| formula | space group | case | method | remark | result |
|---|---|---|---|---|---|
| Ba₂NbN₃ (barium niobium nitride) | #15 | (0 0 1) slab, 13.1 Å film | GGA-PBEsol | - | IP 3.71 eV |
| cubic BaZrO3 | Pm-3m | Pd substituting for Zr, 1 in 8 | GGA-PBEsol | - | substitutional energy 9.26 eV |
| CuSn₂ intermetallic | #62 | (1 0 0) slab, 5.3 Å film | SG4 | doubtful | density of electronic states g(E) within roughly 0.2 eV on either side of the Fermi level 0.560 states/eV per atom |
| Cd3Zn2S3Te2 | I-4m2 | (100) surface, 6.3 Å film | HSE06 hybrid DFT | - | E_vac − E_CBM 3.75 eV |
| Ti₂NbRu₆Al₃ intermetallic | #164 | - | HSE06 hybrid DFT | - | density of electronic states g(E) within roughly 0.4 eV on either side of the Fermi level 0.558 states/eV per atom |
| ordered AlAs₀.₂₅Sb₀.₇₅ | #121 | tin on the aluminum site (Sn_Al) (site 1 of 2), 1 in 16 | optB86b-vdW | doubtful: it includes the strain energy of another functional's geometry | substitutional energy 1.11 eV |
| Sc₄Au₃In intermetallic | #166 | (11-20) slab, 4.8 Å film | r²SCAN+SOC | doubtful: it includes the strain energy of another functional's geometry | surface energy per unit area 1.14 J/m2 |
| ordered AlAs₀.₈₇₅Sb₀.₁₂₅ | #25 | mercury on the aluminum site (Hg_Al) (site 6 of 6), 1 in 16 | DFT-LDA | doubtful: it includes the strain energy of another functional's geometry | substitutional energy 1.45 eV |